First-principles data

Formula & Space group & Case & Theory & Remark & Result \\
\hline
cubic CoSi2 (cobalt disilicide) & Fm-3m, #225 & substrate-free layer, 1.24 nm thick, parallel to the (100) plane, 9 atomic layers, Si-terminated on both sides, ordered Cl adlayer of 7.1 atoms/nm² on the top surface & RPBE on rescaled r2SCAN geometries & not checked against measurements & chlorine adsorption energy ΔE_ads per adatom (referenced to ½ Cl2, negative if favorable, without zero-point correction) -1.83 eV \\
Ne–Br pair (neutral atoms, isolated) & - & ΔE = E_pair − ΣE_atom, lowest electronic state identified & scalar-relativistic r2SCAN & not checked against measurements & pair potential V(r) at r = 0.15 Å 11565.0 eV; pair potential V(r) at r = 0.2 Å 6734.6 eV; pair potential V(r) at r = 0.25 Å 4284.6 eV; pair potential V(r) at r = 0.3 Å 2815.3 eV; pair potential V(r) at r = 0.35 Å 1913.9 eV; pair potential V(r) at r = 0.4 Å 1343.4 eV \\
decomposition of surface-bound Mo(cyclo-CCHCHCHCHCH)(CO)3 to adsorbed Mo(CO)3 and adsorbed cyclo-CCHCHCHCHCH on molybdenum (110) & - & - & rev-vdW-DF2 & - & d_TS(Mo-C), breaking bond 2.73 Å; imaginary frequency of the transition state (magnitude, rigid slab) 146 1/cm; q_Bader(ads) at the TS -3.37 e; ZPE correction to the forward barrier -0.04 eV \\
tetragonal WSi2 (tungsten disilicide) & I4/mmm, #139 & C11b phase, under uniaxial compressive stress along [001] & DFT (r2SCAN) & past the first instability in r2SCAN & deformation energy (30% compressive strain) 4779.6 meV per atom \\